Simulation summary

## TiVO4 (space group I-4m2), (100) surface, 7.5 Å film
PBEsol results
N(E) within ~0.2 eV of EF: 0.400 states/eV per atom
spin polarization near the Fermi level: 66.44 %
highest spin magnetic moment among all atomic sites: 0.975 μB

## RuCoNiAl (110) (space group F4̄3m, No. 216), thickness t = 6.1 Å
PBEsol results
N(E) within ~0.2 eV of EF: 1.496 states/eV per atom
spin polarization near the Fermi level: -11.85 %
highest spin magnetic moment among all atomic sites: 1.154 μB